{"formula": "Rb₅Co₂O₄", "sg": "P1̄", "case": "point defect Ni(Co) (3-fold site), 1/8 substitution", "xc": "HSE06", "theoretical gap between filled and empty levels [eV]": 2.032, "net spin moment of the cell [μB]": 19, "largest spin moment on one atom [μB]": 2.558}
{"formula": "Zr₃TiSeTe₇", "sg": "P3m1", "case": "neutral point defect Ti(Te) (site 2 of 7), 36-atom host supercell", "xc": "LDA", "density of states within about 0.4 eV of the Fermi level [states/eV per atom]": 0.663}
{"formula": "InGa₅N₄As₂", "sg": "Cm", "case": "neutral point defect V(N) (site 2 of 4), 36-atom host supercell", "xc": "r2SCAN", "mean outward shift of the defect site's first shell of neighbours [Å]": -0.110, "largest shift of a host atom [Å]": 0.229}
{"formula": "Ta₂CSeTe", "sg": "P3m1", "xc": "LDA", "density of states within about 0.2 eV of the Fermi level [states/eV per atom]": 0.194}
{"formula": "NbRhAu", "sg": "I4mm", "case": "(100) surface, 8.4 Å film", "xc": "PBEsol", "surface energy [J/m2]": 2.5}
{"formula": "Ti₄Rh₂Pt₂CuAg₃Al₄", "sg": "I4̄2m", "xc": "PET-OMat-S (machine-learned potential)", "formation energy [eV/atom]": -0.6}
{"formula": "(110)-oriented Nb₂Au₃ surface", "sg": "I4/mmm", "case": "slab thickness = 6.1 Å", "xc": "SevenNet-0 (machine-learned potential)", "surface energy [J/m2]": 1.2}
{"formula": "YTe2", "sg": "P4/nmm", "case": "neutral N interstitial, 24-atom cell", "xc": "SOGGA", "remark": "doubtful", "density of states within about 0.4 eV of the Fermi level [states/eV per atom]": 0.408}
{"formula": "(112̄0)-oriented CoPd₄Ni₃ surface", "sg": "P3m1", "case": "slab thickness = 3.9 Å", "xc": "EAM (force field)", "surface energy [J/m2]": 1.9}
{"formula": "(010)-oriented CrMoAs₂ surface", "sg": "Pmc2₁", "case": "slab thickness = 6.2 Å", "xc": "HSEsol", "theoretical band gap [eV]": 0.0}
{"formula": "BaYZn₂Ge₂", "case": "film with its surfaces parallel to the (112̄0) planes, approximately 8 Å thick, indexed in the ordered unit cell, with Cd on the outermost Zn sites", "xc": "HSE06", "theoretical band gap [eV]": 0.0}
{"formula": "ErPdSb", "sg": "F4̄3m", "xc": "PBEsol", "density of states within about 0.4 eV of the Fermi level [states/eV per atom]": 1.843, "spin polarisation near the Fermi level [%]": -83.60, "largest spin moment on one atom [μB]": 2.639}